Y3GaO6 (R3); PBE0 (remark: doubtful: it includes the strain energy of another functional's geometry); excess enthalpy over a mechanical mixture of R-3c Y<sub>2</sub>O<sub>3</sub> and R-3c Ga<sub>2</sub>O<sub>3</sub>: 57.88 meV atom⁻¹